| Crystal | Case | Method | Remark | Result |
|---|---|---|---|---|
| α-cristobalite SiO2(101) slab with single (Q3) silanols at a coverage of 4.9 nm⁻² | surface O atom (bonded to Si, and to Hf of the adsorbate; 0.3 Å below the adsorbate-free surface's top heavy atom) beside the adsorbed product of the step O-HfCl3* + H → O-HfCl2* + HCl (earlier: HfCl4 binds at O-H and loses Cl as HCl), adsorption density 0.61 nm⁻² | r2SCAN+rVV10 | the product may have lower forms | O-Si bond distance 1.61 Å; distance from surface O to the bonded Hf atom of the adsorbate 1.94 Å |
| β-Si3N4(0001) (6.0 OH/nm², 6.0 NH/nm²) | surface O atom (bonded to Si, and to Al of the adsorbate; accepting 2 H bonds from N; 0.1 Å below the adsorbate-free surface's top heavy atom) beside intact adsorbed AlCl3, adsorption density 0.67 nm⁻² | r2SCAN+rVV10 | the surface is metastable, as it has a lower form; a bond of the surface opens | O-Si bond distance 1.61 Å; distance from surface O to the bonded Al atom of the adsorbate 1.75 Å; shortest H-bond length H···A (accepted from N) 1.77 Å |